Relaxed structures from a DFT study of Be on Ga's site next to Fe on Ga's site in Ga2O3 (C2/m)

They can include metastable forms and reference structures, such as a clean host or a free molecule. Learned potentials proposed many of the starting structures, and made any amorphous part.

A periodic cell (BeFeGa66O102, charge -1, net moment 5 μB), relaxed in DD-r2SCAN (26.5% exact exchange):
170
Lattice="-3.3153 -4.5262 -11.2031 -1.3831 -12.0698 5.6015 -10.7797 6.0349 -5.6015" pbc="T T T"
Ga -13.41 1.508 -15.154
O -12.941 -4.528 -13.379
O -12.962 -1.506 -13.389
O -12.965 1.503 -13.392
Ga -10.097 -2.994 -12.837
Ga -10.088 0.049 -12.846
O -9.114 -4.514 -12.564
O -9.108 -1.478 -12.567
Ga -13.286 -6.035 -12.215
Ga -13.283 -3.018 -12.225
Ga -13.302 0 -12.237
O -5.336 -4.526 -11.576
O -11.426 -2.978 -11.559
O -11.42 0.014 -11.56
O -11.422 -6.057 -11.532
O -7.371 -3.009 -10.851
O -13.452 -7.534 -10.818
O -7.372 -6.039 -10.848
O -13.482 -4.533 -10.839
O -13.465 -1.502 -10.838
Ga -11.582 -10.545 -10.158
Ga -5.504 -6.038 -10.173
Ga -5.504 -3.016 -10.174
Ga -11.579 -1.515 -10.164
Ga -11.583 1.515 -10.167
Ga -11.593 -7.505 -10.065
Fe -11.593 -4.581 -10.031
O -9.677 -7.542 -9.845
O -3.611 -6.037 -9.843
O -9.648 -4.527 -9.835
O -9.68 -1.515 -9.835
O -9.686 1.503 -9.832
Ga -8.703 -9.051 -9.554
Ga -8.69 -6.041 -9.531
Ga -8.685 -3.017 -9.546
Ga -8.704 -0.005 -9.546
O -11.915 -12.06 -9.01
O -11.917 -9.051 -8.996
O -5.837 -7.551 -9.02
O -5.845 -4.525 -9.023
O -11.928 -2.991 -8.977
O -5.847 -1.508 -9.011
O -11.914 -0.003 -9.013
O -11.915 3.028 -9.03
O -11.868 -6.057 -8.848
O -8.26 -12.055 -7.79
O -8.271 -9.031 -7.787
O -8.186 -6.036 -7.788
O -8.265 -3.034 -7.777
O -8.258 -0.012 -7.782
Ga -5.419 -4.528 -7.251
Ga -11.47 3.003 -7.268
Ga -5.389 -10.565 -7.248
Ga -11.45 -8.937 -7.235
Ga -5.411 -7.548 -7.247
Be -11.397 -6.041 -7.235
Ga -11.442 -3.119 -7.222
Ga -5.374 -1.5 -7.246
Ga -11.463 -0.042 -7.249
O -4.407 -12.077 -6.966
O -10.498 -10.502 -6.961
O -4.408 -9.052 -6.966
O -10.527 -7.403 -6.966
O -4.424 -6.036 -6.966
O -10.531 -4.665 -6.977
O -4.417 -3.027 -6.966
O -10.491 1.487 -6.964
O -10.49 4.516 -6.96
O -10.489 -1.558 -6.95
Ga -8.597 -13.57 -6.647
Ga -8.606 -10.541 -6.641
Ga -8.656 -7.513 -6.645
Ga -8.657 -4.555 -6.643
Ga -2.515 -3.019 -6.641
Ga -8.595 -1.524 -6.629
Ga -8.593 1.5 -6.629
O -6.722 -13.575 -5.97
O -6.727 -10.556 -5.964
O -12.799 -9.051 -5.966
O -6.734 -7.547 -5.955
O -12.73 -6.035 -6.021
O -6.733 -4.52 -5.951
O -6.715 -1.507 -5.957
O -6.713 1.503 -5.958
O -2.667 -1.51 -5.258
O -8.763 -12.063 -5.241
O -8.771 -9.046 -5.241
O -8.751 -6.031 -5.23
O -2.682 -4.527 -5.242
O -8.766 -3.018 -5.235
O -8.756 -0.002 -5.232
O -8.758 3.014 -5.235
Ga -6.898 -12.065 -4.565
Ga -6.9 -9.038 -4.571
Ga -12.935 -7.518 -4.63
Ga -6.892 -6.028 -4.567
Ga -6.886 -3.02 -4.564
Ga -6.877 0 -4.553
Ga -6.881 3.021 -4.558
O -4.999 -15.091 -4.248
O -5.007 -12.07 -4.247
O -5.006 -9.039 -4.244
O -11.061 -7.554 -4.219
O -4.996 -6.029 -4.236
O -11.058 -4.515 -4.22
O -4.986 -3.009 -4.238
O -11.068 -1.505 -4.223
O -4.98 0.001 -4.239
O -11.068 1.504 -4.235
Ga -4.023 -13.578 -3.959
Ga -4.036 -10.554 -3.963
Ga -10.094 -6.035 -3.963
Ga -4.01 -4.521 -3.952
Ga -3.986 -1.505 -3.965
Ga -10.086 -9.06 -3.94
Ga -4.013 -7.538 -3.95
Ga -10.08 -3.011 -3.932
Ga -10.08 0 -3.938
Ga -10.091 3.018 -3.949
O -7.227 -10.554 -3.409
O -7.234 -7.537 -3.406
O -7.225 -4.52 -3.401
O -7.225 -1.508 -3.401
O -7.22 1.514 -3.405
O -3.576 -13.6 -2.205
O -3.571 -10.541 -2.211
O -9.635 -9.063 -2.178
O -3.566 -7.537 -2.188
O -9.642 -6.037 -2.19
O -3.555 -4.524 -2.19
O -9.629 -3.014 -2.171
O -3.555 -1.505 -2.195
O -3.56 1.514 -2.195
Ga -6.757 -10.569 -1.645
Ga -6.777 -7.54 -1.646
Ga -6.783 -4.52 -1.634
Ga -6.786 -1.503 -1.626
O -5.759 -12.069 -1.369
O -5.792 -9.047 -1.36
O -5.792 -6.031 -1.359
O -11.866 -4.531 -1.355
O -5.79 -3.012 -1.363
Ga -3.801 -12.07 -1.074
Ga -3.891 -9.053 -1.041
Ga -9.977 -7.544 -1.037
Ga -3.894 -6.034 -1.035
Ga -9.964 -4.527 -1.026
Ga -3.895 -3.013 -1.04
Ga -3.899 0.002 -1.045
O -2.017 -9.052 -0.358
O -8.105 -7.547 -0.355
O -2.017 -6.043 -0.358
O -2.017 -3.024 -0.367
O -8.107 -4.539 -0.347
O -4.048 -10.561 0.341
O -4.059 -7.544 0.36
O -10.145 -6.036 0.366
O -4.057 -4.531 0.359
Ga -2.153 -10.593 0.973
Ga -2.184 -7.559 1.039
Ga -2.182 -4.534 1.033
O -6.365 -9.055 1.362
O -6.368 -6.035 1.362
Ga -5.367 -10.563 1.634
Ga -5.387 -7.543 1.648
O -2.515 -12.072 2.169
O -2.522 -9.072 2.176
O -2.528 -6.041 2.191
Ga -2.07 -12.076 3.932
Ga -2.075 -9.062 3.937

A periodic cell (BeFeGa66O102, charge +1, net moment 3 μB), relaxed in r2SCAN:
170
Lattice="-3.3555 -4.5596 -11.2827 -1.3864 -12.1589 5.6413 -10.8701 6.0794 -5.6413" pbc="T T T"
Ga -13.522 -1.511 -15.258
Ga -13.525 1.532 -15.258
O -13.076 -4.554 -13.471
O -13.041 -1.514 -13.48
O -13.046 1.532 -13.488
Ga -10.171 -3.025 -12.959
Ga -10.18 0.055 -12.949
O -9.18 -4.539 -12.651
O -9.212 -1.492 -12.65
Ga -13.425 -6.085 -12.351
Ga -13.418 -3.018 -12.345
Ga -13.408 0.022 -12.338
O -11.506 -5.994 -11.633
O -5.39 -4.553 -11.637
O -11.512 -3.097 -11.617
O -11.522 -0.004 -11.645
O -13.545 -7.542 -10.906
O -7.464 -6.062 -10.911
O -13.508 -4.549 -10.867
O -7.46 -3.042 -10.921
O -13.555 -1.555 -10.908
Ga -11.672 -7.627 -10.274
Fe -11.688 -4.587 -10.25
Ga -11.678 -1.495 -10.277
Ga -11.691 -10.636 -10.22
Ga -5.56 -6.073 -10.225
Ga -5.557 -3.032 -10.231
Ga -11.69 1.529 -10.225
O -9.844 -4.566 -9.952
O -9.801 -7.584 -9.909
O -3.644 -6.071 -9.896
O -9.799 -1.531 -9.917
O -9.785 1.511 -9.904
Ga -8.795 -9.114 -9.626
Ga -8.793 -6.086 -9.604
Ga -8.796 -3.036 -9.638
Ga -8.795 -0.007 -9.622
O -11.972 -5.88 -9.196
O -12.038 -12.152 -9.077
O -12.029 -9.077 -9.077
O -5.907 -7.597 -9.072
O -5.898 -4.548 -9.073
O -11.971 -3.183 -9.127
O -5.907 -1.512 -9.075
O -12.042 -0.03 -9.08
O -12.035 3.042 -9.07
O -8.285 -6.073 -7.857
O -8.383 -3.087 -7.863
O -8.344 -12.137 -7.848
O -8.366 -9.084 -7.847
O -8.348 -0.034 -7.847
Ga -5.446 -13.682 -7.301
Ga -5.457 -10.634 -7.302
Ga -11.57 -8.992 -7.294
Ga -5.454 -7.596 -7.295
Ga -5.435 -4.553 -7.298
Ga -11.557 -3.201 -7.266
Ga -5.417 -1.508 -7.301
Ga -11.577 -0.059 -7.302
Ga -11.567 3.019 -7.296
O -10.618 -1.618 -7.059
O -4.453 -12.152 -7.001
O -10.606 -10.564 -7.024
O -4.451 -9.121 -6.998
O -10.649 -7.429 -7.012
O -4.444 -6.081 -7.01
O -10.625 -4.736 -6.981
O -4.431 -3.034 -7.017
O -10.594 1.479 -7.013
O -10.573 4.545 -6.999
Be -11.428 -6.08 -6.819
Ga -8.677 -13.662 -6.697
Ga -8.697 -10.614 -6.691
Ga -8.726 -7.572 -6.691
Ga -8.703 -4.593 -6.682
Ga -2.521 -3.024 -6.688
Ga -8.691 -1.552 -6.696
Ga -8.678 1.497 -6.689
O -6.789 -13.672 -6.002
O -6.798 -10.63 -6.007
O -12.903 -9.107 -5.989
O -6.792 -7.599 -6
O -12.804 -6.073 -5.992
O -6.781 -4.557 -6.006
O -6.783 -1.533 -6.019
O -6.779 1.501 -6.006
O -8.851 -12.156 -5.285
O -8.854 -9.107 -5.288
O -8.826 -6.081 -5.272
O -2.698 -4.564 -5.279
O -8.842 -3.049 -5.296
O -2.683 -1.503 -5.289
O -8.845 -0.018 -5.29
O -8.832 3.032 -5.278
Ga -6.957 -12.151 -4.598
Ga -6.957 -9.112 -4.604
Ga -13.051 -7.586 -4.596
Ga -6.936 -6.084 -4.602
Ga -6.934 -3.046 -4.617
Ga -6.942 -0.005 -4.615
Ga -6.943 3.037 -4.596
O -5.026 -15.183 -4.272
O -5.028 -12.146 -4.283
O -5.029 -9.121 -4.277
O -5.025 -6.08 -4.269
O -5.025 -3.034 -4.266
O -11.155 -1.517 -4.258
O -5.033 -0.003 -4.268
O -11.161 1.528 -4.25
O -11.147 -7.601 -4.24
O -11.141 -4.557 -4.227
Ga -4.043 -13.666 -3.975
Ga -10.173 -9.131 -3.969
Ga -4.044 -7.599 -3.972
Ga -10.151 -6.084 -3.955
Ga -4.037 -4.556 -3.977
Ga -10.156 -3.033 -3.971
Ga -4.023 -1.515 -3.988
Ga -10.171 0.008 -3.977
Ga -4.057 -10.633 -3.946
O -7.295 -10.635 -3.438
O -7.291 -7.601 -3.436
O -7.291 -4.557 -3.446
O -7.303 -1.521 -3.447
O -7.306 1.514 -3.439
O -3.535 -13.666 -2.217
O -3.536 -10.627 -2.202
O -9.707 -9.142 -2.197
O -3.548 -7.611 -2.207
O -9.683 -6.09 -2.187
O -3.58 -4.558 -2.2
O -9.678 -3.033 -2.191
O -3.584 -1.517 -2.203
O -3.584 1.534 -2.207
Ga -6.815 -10.649 -1.662
Ga -6.829 -7.605 -1.661
Ga -6.818 -4.561 -1.678
Ga -6.796 -1.495 -1.692
O -5.795 -12.154 -1.386
O -5.827 -9.123 -1.379
O -5.832 -6.083 -1.38
O -11.953 -4.555 -1.36
O -5.849 -3.028 -1.36
Ga -10.048 -4.573 -1.052
Ga -3.909 0.008 -1.054
Ga -3.843 -12.155 -1.047
Ga -3.922 -9.121 -1.03
Ga -10.049 -7.618 -1.041
Ga -3.922 -6.084 -1.047
Ga -3.925 -3.036 -1.044
O -2.03 -9.135 -0.352
O -8.164 -7.605 -0.355
O -2.037 -6.087 -0.35
O -8.16 -4.54 -0.368
O -2.041 -3.034 -0.351
O -4.073 -10.65 0.357
O -4.091 -7.604 0.359
O -10.211 -6.06 0.368
O -4.099 -4.551 0.362
Ga -2.181 -10.657 1.049
Ga -2.198 -7.601 1.052
Ga -2.204 -4.555 1.05
O -6.42 -9.125 1.372
O -6.428 -6.074 1.363
Ga -5.419 -10.644 1.653
Ga -5.437 -7.597 1.656
O -2.548 -12.159 2.222
O -2.543 -9.121 2.207
O -2.558 -6.076 2.208
Ga -2.072 -12.166 3.99

A periodic cell (BeFeGa66O102, net moment 4 μB), relaxed in r2SCAN:
170
Lattice="-3.3555 -4.5596 -11.2827 -1.3864 -12.1589 5.6413 -10.8701 6.0794 -5.6413" pbc="T T T"
Ga -13.528 1.522 -15.255
Ga -13.521 -1.521 -15.246
O -13.063 -4.554 -13.487
O -13.043 -1.532 -13.468
O -13.05 1.518 -13.485
Ga -10.183 -3.036 -12.936
Ga -10.185 0.051 -12.936
O -9.187 -4.555 -12.662
O -9.217 -1.499 -12.648
Ga -13.419 -6.081 -12.345
Ga -13.432 -3.047 -12.321
Ga -13.408 0.002 -12.323
O -11.519 -6.093 -11.685
O -5.389 -4.557 -11.646
O -11.516 -3.11 -11.591
O -11.522 -0.007 -11.63
O -13.566 -7.575 -10.918
O -7.446 -6.076 -10.924
O -13.592 -4.563 -10.935
O -7.45 -3.035 -10.93
O -13.567 -1.539 -10.911
Ga -11.668 -7.584 -10.278
Ga -11.689 -10.62 -10.221
Ga -5.557 -6.079 -10.236
Fe -11.683 -4.586 -10.225
Ga -5.558 -3.035 -10.241
Ga -11.691 -1.517 -10.21
Ga -11.685 1.525 -10.231
O -9.778 -7.581 -9.916
O -3.644 -6.082 -9.896
O -9.766 -4.564 -9.928
O -9.785 -1.528 -9.906
O -9.779 1.514 -9.901
Ga -8.791 -9.109 -9.626
Ga -8.772 -6.079 -9.601
Ga -8.778 -3.038 -9.625
Ga -8.792 -0.006 -9.616
O -11.978 -5.91 -9.176
O -12.032 -12.143 -9.071
O -12.019 -9.062 -9.085
O -5.911 -7.6 -9.079
O -5.903 -4.554 -9.081
O -12.024 -3.068 -9.064
O -5.915 -1.518 -9.079
O -12.038 -0.005 -9.066
O -12.028 3.046 -9.081
O -8.349 -12.14 -7.845
O -8.366 -9.085 -7.843
O -8.268 -6.075 -7.845
O -8.353 -3.068 -7.847
O -8.332 -0.019 -7.844
Ga -5.457 -10.64 -7.304
Ga -11.563 -8.983 -7.304
Ga -5.464 -7.594 -7.301
Ga -5.444 -4.557 -7.303
Ga -11.555 -3.16 -7.278
Ga -5.422 -1.512 -7.307
Ga -11.565 -0.046 -7.292
Ga -11.564 3.023 -7.307
O -4.46 -12.16 -7.021
O -10.608 -10.562 -7.022
O -4.464 -9.117 -7.016
O -10.647 -7.418 -7.018
O -4.449 -6.083 -7.016
O -10.624 -4.706 -6.979
O -4.437 -3.04 -7.024
O -10.594 -1.587 -7.02
O -10.583 1.492 -7.01
O -10.575 4.549 -7.003
Be -11.438 -6.056 -6.894
Ga -8.681 -13.669 -6.695
Ga -8.699 -10.614 -6.69
Ga -8.729 -7.565 -6.69
Ga -8.712 -4.583 -6.687
Ga -2.525 -3.032 -6.693
Ga -8.679 -1.54 -6.69
Ga -8.669 1.505 -6.682
O -6.789 -13.673 -6.007
O -6.8 -10.63 -6.007
O -12.9 -9.107 -6
O -6.795 -7.598 -5.997
O -12.807 -6.07 -6.021
O -6.781 -4.556 -6.002
O -6.776 -1.526 -6.016
O -6.774 1.509 -6
O -8.851 -12.153 -5.285
O -8.855 -9.104 -5.286
O -8.828 -6.077 -5.268
O -2.699 -4.562 -5.281
O -8.839 -3.047 -5.288
O -2.683 -1.506 -5.299
O -8.836 -0.008 -5.284
O -8.83 3.035 -5.268
Ga -6.96 -12.153 -4.6
Ga -6.959 -9.11 -4.603
Ga -13.048 -7.585 -4.619
Ga -6.941 -6.08 -4.601
Ga -6.935 -3.045 -4.616
Ga -6.937 0 -4.604
Ga -6.941 3.044 -4.584
O -5.034 -15.195 -4.269
O -5.045 -12.158 -4.278
O -5.043 -9.116 -4.273
O -5.029 -6.078 -4.269
O -5.021 -3.034 -4.274
O -11.162 -1.517 -4.26
O -5.026 -0.001 -4.273
O -11.163 1.523 -4.258
O -11.148 -7.601 -4.244
O -11.151 -4.559 -4.234
Ga -4.048 -13.674 -3.986
Ga -4.06 -10.638 -3.981
Ga -10.171 -9.128 -3.964
Ga -4.048 -7.601 -3.973
Ga -10.158 -6.08 -3.959
Ga -4.037 -4.557 -3.977
Ga -10.165 -3.035 -3.977
Ga -4.02 -1.515 -3.994
Ga -10.17 0.003 -3.979
O -7.291 -1.523 -3.455
O -7.302 -10.635 -3.437
O -7.299 -7.597 -3.432
O -7.29 -4.556 -3.442
O -7.295 1.518 -3.428
O -3.549 -13.678 -2.225
O -3.568 -10.628 -2.22
O -9.705 -9.132 -2.191
O -3.571 -7.602 -2.204
O -9.695 -6.086 -2.188
O -3.572 -4.561 -2.204
O -9.705 -3.042 -2.203
O -3.573 -1.518 -2.212
O -3.584 1.529 -2.21
Ga -6.814 -10.65 -1.663
Ga -6.832 -7.604 -1.659
Ga -6.823 -4.562 -1.671
Ga -6.81 -1.519 -1.689
O -5.802 -12.159 -1.387
O -5.833 -9.122 -1.374
O -5.835 -6.083 -1.377
O -11.964 -4.562 -1.364
O -5.83 -3.041 -1.38
Ga -3.845 -12.155 -1.068
Ga -3.919 0.002 -1.054
Ga -3.921 -9.123 -1.046
Ga -10.051 -7.608 -1.033
Ga -3.924 -6.082 -1.046
Ga -10.054 -4.562 -1.046
Ga -3.92 -3.037 -1.049
O -2.034 -9.128 -0.352
O -2.036 -6.087 -0.351
O -8.161 -4.553 -0.366
O -2.033 -3.042 -0.36
O -8.165 -7.602 -0.35
O -4.075 -10.651 0.346
O -4.094 -7.602 0.359
O -10.215 -6.067 0.372
O -4.094 -4.558 0.359
Ga -2.182 -10.656 1.026
Ga -2.204 -7.607 1.049
Ga -2.203 -4.561 1.047
O -6.417 -9.122 1.374
O -6.423 -6.071 1.367
Ga -5.414 -10.641 1.649
Ga -5.434 -7.594 1.657
O -2.548 -12.162 2.203
O -2.556 -9.129 2.2
O -2.566 -6.08 2.206
Ga -2.08 -12.168 3.974
Ga -2.093 -9.126 3.972

A periodic cell (BeFeGa66O102, charge -1, net moment 5 μB), relaxed in r2SCAN:
170
Lattice="-3.3555 -4.5596 -11.2827 -1.3864 -12.1589 5.6413 -10.8701 6.0794 -5.6413" pbc="T T T"
Ga -13.53 -1.52 -15.257
Ga -13.533 1.519 -15.26
O -13.047 -4.562 -13.474
O -13.073 -1.516 -13.484
O -13.073 1.515 -13.488
Ga -10.194 -3.015 -12.929
Ga -10.181 0.048 -12.939
O -9.201 -4.547 -12.655
O -9.193 -1.489 -12.66
Ga -13.402 -6.076 -12.3
Ga -13.397 -3.042 -12.31
Ga -13.421 0 -12.326
O -5.392 -4.56 -11.657
O -11.527 -6.107 -11.61
O -11.53 -2.99 -11.643
O -11.523 0.016 -11.641
O -13.571 -7.59 -10.895
O -7.444 -6.084 -10.928
O -13.6 -4.566 -10.919
O -7.444 -3.032 -10.931
O -13.584 -1.512 -10.916
Ga -11.684 -10.624 -10.228
Ga -5.559 -6.082 -10.245
Ga -5.561 -3.038 -10.246
Ga -11.68 -1.529 -10.242
Ga -11.684 1.525 -10.239
Ga -11.693 -7.563 -10.145
Fe -11.7 -4.624 -10.071
O -9.764 -7.597 -9.912
O -3.652 -6.081 -9.912
O -9.74 -4.562 -9.903
O -9.767 -1.527 -9.903
O -9.773 1.514 -9.901
Ga -8.782 -9.117 -9.62
Ga -8.769 -6.085 -9.597
Ga -8.767 -3.041 -9.613
Ga -8.784 -0.005 -9.612
O -12.027 -12.149 -9.075
O -12.027 -9.117 -9.061
O -5.903 -7.606 -9.084
O -5.912 -4.558 -9.088
O -5.914 -1.519 -9.076
O -12.026 -0.005 -9.08
O -12.027 3.051 -9.096
O -12.038 -3.016 -9.039
O -11.975 -6.107 -8.902
O -8.323 -12.145 -7.846
O -8.337 -9.098 -7.842
O -8.254 -6.08 -7.842
O -8.333 -3.057 -7.832
O -8.322 -0.011 -7.837
Ga -5.439 -10.643 -7.302
Ga -11.544 -9.004 -7.29
Ga -5.461 -7.604 -7.301
Be -11.499 -6.088 -7.271
Ga -5.471 -4.561 -7.304
Ga -11.535 -3.141 -7.271
Ga -5.425 -1.511 -7.3
Ga -11.562 -0.042 -7.305
Ga -11.568 3.026 -7.323
O -4.449 -12.166 -7.017
O -10.587 -10.58 -7.014
O -4.449 -9.119 -7.017
O -10.621 -7.454 -7.015
O -4.468 -6.079 -7.017
O -10.626 -4.704 -7.027
O -4.46 -3.049 -7.019
O -10.579 -1.568 -7.001
O -10.582 1.498 -7.016
O -10.581 4.55 -7.012
Ga -8.671 -13.671 -6.696
Ga -8.68 -10.62 -6.69
Ga -8.734 -7.569 -6.693
Ga -8.736 -4.588 -6.691
Ga -2.543 -3.041 -6.69
Ga -8.67 -1.534 -6.677
Ga -8.668 1.511 -6.677
O -12.83 -6.08 -6.068
O -6.781 -13.675 -6.01
O -6.786 -10.633 -6.005
O -12.904 -9.117 -6.008
O -6.794 -7.602 -5.996
O -6.794 -4.553 -5.992
O -6.774 -1.518 -5.998
O -6.772 1.514 -5.998
O -8.839 -12.152 -5.281
O -8.846 -9.112 -5.281
O -8.827 -6.075 -5.269
O -2.71 -4.56 -5.282
O -8.842 -3.041 -5.274
O -2.694 -1.52 -5.299
O -8.83 -0.001 -5.272
O -8.833 3.037 -5.274
Ga -13.04 -7.574 -4.662
Ga -6.958 -12.154 -4.597
Ga -6.959 -9.104 -4.603
Ga -6.951 -6.072 -4.599
Ga -6.945 -3.042 -4.595
Ga -6.936 0 -4.584
Ga -6.939 3.043 -4.589
O -5.044 -15.202 -4.275
O -5.053 -12.159 -4.275
O -5.051 -9.105 -4.271
O -5.041 -6.072 -4.264
O -5.03 -3.031 -4.267
O -11.159 -1.516 -4.251
O -5.024 0.001 -4.268
O -11.158 1.515 -4.264
O -11.151 -7.609 -4.246
O -11.148 -4.549 -4.248
Ga -4.061 -13.679 -3.985
Ga -4.072 -10.632 -3.991
Ga -10.168 -9.127 -3.966
Ga -4.05 -7.593 -3.976
Ga -10.175 -6.079 -3.985
Ga -4.046 -4.554 -3.978
Ga -10.162 -3.032 -3.957
Ga -4.022 -1.516 -3.992
Ga -10.163 0 -3.963
O -7.298 -10.632 -3.434
O -7.304 -7.592 -3.431
O -7.295 -4.554 -3.427
O -7.293 -1.519 -3.425
O -7.287 1.526 -3.43
O -3.595 -13.699 -2.221
O -3.59 -10.619 -2.228
O -9.704 -9.129 -2.193
O -3.586 -7.594 -2.204
O -9.709 -6.081 -2.203
O -3.575 -4.558 -2.206
O -9.699 -3.036 -2.184
O -3.575 -1.516 -2.211
O -3.58 1.525 -2.212
Ga -6.812 -10.647 -1.66
Ga -6.832 -7.596 -1.661
Ga -6.837 -4.553 -1.649
Ga -6.843 -1.513 -1.638
O -5.805 -12.158 -1.382
O -5.838 -9.114 -1.373
O -5.838 -6.075 -1.372
O -11.961 -4.564 -1.367
O -5.836 -3.034 -1.375
Ga -3.833 -12.158 -1.082
Ga -3.922 -9.121 -1.051
Ga -3.932 0.002 -1.054
Ga -10.056 -7.6 -1.044
Ga -3.926 -6.078 -1.044
Ga -10.044 -4.56 -1.034
Ga -3.926 -3.036 -1.05
O -2.031 -9.12 -0.359
O -8.167 -7.602 -0.355
O -2.032 -6.088 -0.359
O -2.033 -3.046 -0.368
O -8.169 -4.57 -0.346
O -4.078 -10.641 0.34
O -4.089 -7.6 0.359
O -10.223 -6.08 0.367
O -4.088 -4.564 0.358
Ga -2.168 -10.67 0.981
Ga -2.199 -7.614 1.048
Ga -2.197 -4.567 1.042
O -6.411 -9.122 1.372
O -6.414 -6.079 1.373
Ga -5.406 -10.641 1.647
Ga -5.425 -7.599 1.661
O -2.539 -12.161 2.182
O -2.547 -9.139 2.191
O -2.554 -6.085 2.206
Ga -2.082 -12.165 3.957
Ga -2.086 -9.128 3.963
